DFT results

ZrHfGe2O8 (I-4) by HSE06+D3(BJ) → calculated VBM–CBM gap 5.9 eV
Sc2O3 (C2/m), (100) surface, film thickness 22.5 Å by HSE06 → calculated min. direct gap 5.539 eV; vs observed: bulk Sc2O3 (Ia-3): band gap = 6.0 eV (approximate)